{"compound": "tetragonal MgCdSi2P4", "space_group": "I-4, tetragonal", "system": "O on the P site (O_P)", "method": "HSE06", "transition level above valence band (+1/0) [eV]": 1.38, "transition level below conduction band (+1/0) [eV]": 0.73, "transition level above valence band (0/-1) [eV]": 1.53, "transition level below conduction band (0/-1) [eV]": 0.58}